Simulation summary

| formula | system | functional | remark | Bader charge of C (with the core hole, counting its charge) [e] | adsorbate's gain of Bader electrons with the core hole (which overstates the charge transfer) |
|---|---|---|---|---|---|
| Ru(0001) with 1 ML of H in fcc sites | C atom (in C9H24NO3Si, which has no bond to the surface; bonded to 2 H, C and Si) of reacted (3-aminopropyl)triethoxysilane (turned into C9H24NO3Si (with H from the slab, with no bond to the surface)), adsorbed at a surface density of 0.63 × 10¹⁴ per cm² | r2SCAN on r2SCAN+rVV10 geometries | other products may be lower; the hole is probably overscreened in this small cell | -1.41 | 0.21 |